Computed values

We ran revPBE+D3(BJ) on fluorite-type LuH2 (Fm-3m, no. 225) and found that its N(E) within ~0.2 eV of EF is 0.194 states/eV per atom and its average band velocity magnitude at EF is 7.179 10⁵ m/s.
We ran PBE on a thin film exposing the (001) face of YbSi (around 8 Å in thickness) and found that its N(E) within ~0.2 eV of EF is 1.878 states/eV per atom.
When Cd2NF(11-20) (R-3m, no. 166) (6.9 Å thick layer) is calculated with RPBE (remark: doubtful), the N(E) within ~0.2 eV of EF is 0.184 states/eV per atom.
We ran WC on W(111) (Im-3m, no. 229) (10.9 Å thick layer) and found that its N(E) within ~0.2 eV of EF is 0.468 states/eV per atom.
When Au3CuSn4(100) (C2/m, no. 12) (5.4 Å thick layer) is calculated with PBEsol (remark: doubtful), the N(E) within ~0.2 eV of EF is 0.489 states/eV per atom.
We ran PBEsol on TaW6(001) (C2/m, no. 12) (7.0 Å thick layer) and found that its N(E) within ~0.2 eV of EF is 0.777 states/eV per atom.
When an ultrathin sheet of BiCrS2Br2 (Pmm2, no. 25) (2 ML) is calculated with vdW-DF2 (remark: doubtful: differences from other cells or methods may come from unequal k-meshes, smearings or other settings), the N(E) within ~0.2 eV of EF is 0.221 states/eV per atom.
When Mn2AlAs(100) (P2_1, no. 4) (9.4 Å thick layer) is calculated with r2SCAN, the N(E) within ~0.2 eV of EF is 0.538 states/eV per atom, the spin polarization P close to the Fermi level is -36.84 % and the maximum atom-resolved spin moment is 3.442 Bohr magnetons.
We ran LDA on a thin film exposing the (010) face of TiNbO4 (film thickness ca. 10 Å, Miller indices {110} in the underlying tetragonal lattice, Se substitution at the outermost O positions) and found that its N(E) within ~0.2 eV of EF is 0.610 states/eV per atom.
We ran PBE on the (010) surface of TiSi (Cmmm) (8.4 Å film) and found that its N(E) within ~0.2 eV of EF is 0.873 states/eV per atom.
When MnP-type NiSi is calculated with WC, the N(E) within ~0.2 eV of EF is 0.287 states/eV per atom.
When fcc Cu(110) (5.0 Å thick layer) is calculated with PBE, the N(E) within ~0.2 eV of EF is 0.346 states/eV per atom.
We ran LDA on Ni2GaSb (Pmn2_1, no. 31) and found that its N(E) within ~0.2 eV of EF is 0.320 states/eV per atom.
We ran PBE+D4 on AlCu(010) (P2_1/m, no. 11) (8.1 Å thick layer) (remark: doubtful) and found that its N(E) within ~0.2 eV of EF is 0.359 states/eV per atom.
We ran LDA on NiZnSn2(10-10) (P-3m1, no. 164) (3.6 Å thick layer) and found that its N(E) within ~0.2 eV of EF is 0.680 states/eV per atom.
When Au3Cu(110) (P4/mmm, no. 123) (4.1 Å thick layer) is calculated with rev-vdW-DF2, the N(E) within ~0.2 eV of EF is 0.366 states/eV per atom.